{"formula": "gaseous TaCl4(NiPr2)", "case": "name: tetrachloro(diisopropylamido)tantalum", "xc": "ωB97M-V//ωB97X-D3(BJ)", "Ta 5d character of the added electron's orbital in the geometry-optimised anion [%]": 71, "Cl 3p character of the added electron's orbital in the geometry-optimised anion [%]": 22, "portion of the geometry-optimised anion's extra-electron orbital falling outside the shells occupied in the free atoms [%]": 7, "rms radius of the anion orbital holding the extra electron after geometry relaxation [Å]": 1.7}